Simulation summary

When the reaction SiH4(g) → SiH3* + H* (dissociative adsorption; SiH3 goes to the As atom and H to the In atom) at a threefold atom at the trench's edge and the dimer atom that it bears (bare In and bare As) on clean InAs(001) β2(2×4) (2.96 nm² slab cell) is calculated with r2SCAN+rVV10, the d(Si–As) at the TS (bond formed) is 2.64 angstrom, the d(H–In) at the TS (bond formed) is 1.93 angstrom, the TS bond length of the Si–H bond that is cleaved is 1.73 angstrom and the lower bound on the imaginary frequency of the transition state is 392 cm⁻¹.